Simulation summary

HSE06 predicts that monoclinic Ga2AlAsSe2S [Cm, no. 8] has a mean Se–neighbor distance (2 nearest neighbors) of 2.451 angstrom and a mean S–neighbor distance (2 nearest neighbors) of 2.200 angstrom.
r2SCAN predicts that triclinic NaGaGeSeS3 [P1, no. 1] has a mean Se–neighbor distance (2 nearest neighbors) of 2.389 angstrom.
r2SCAN predicts that monoclinic K2MgGeSeS3 [Cm, no. 8] has a mean Se–neighbor distance (2 nearest neighbors) of 2.494 angstrom and a mean S–neighbor distance (2 nearest neighbors) of 2.363 angstrom.
r2SCAN gives triclinic Ag2B2SeS3 [P1, no. 1] a mean Se–neighbor distance (2 nearest neighbors) of 2.079 angstrom.